DFT results

- ScGa7N8 (Cm): DFT-r2SCAN magnetic moment 0.0 μB/atom
- Ti3Al2O (P4132): DFT-r2SCAN magnetic moment 0.0 μB/atom
- CaCo2O4 (Fd-3m): DFT-r2SCAN magnetic moment 0.0 μB/atom
- TiTaC2 (R-3m): DFT-r2SCAN magnetic moment 0.0 μB/atom
- Ta3MoTc3 (Cmmm): DFT-r2SCAN magnetic moment 0.0 μB/atom
- SiS2 (P21/c): r²SCAN+rVV10 magnetic moment 0.0 μB/atom
- Hg9Sc2Ge4F24 (P-3): r²SCAN+D4 magnetic moment 0.0 μB/atom
- K3PtIn (P-3m1): DFT-r2SCAN magnetic moment 0.0 μB/atom
- Ni2SnAs (P-6m2): DFT-r2SCAN magnetic moment 0.0 μB/atom
- V3CrCoB4 (Cm): DFT-r2SCAN magnetic moment 0.0 μB/atom
- MgCdZn2As4 (P21): DFT-r2SCAN magnetic moment 0.0 μB/atom
- PbAlAsO6 (P312): r²SCAN+rVV10 magnetic moment 0.0 μB/atom